CaMnO2 (space group C2/c, no. 15) was studied in r²SCAN+U, where its density equals 4.28 g/cm³ and its energy above competing phases equals 22 meV/atom.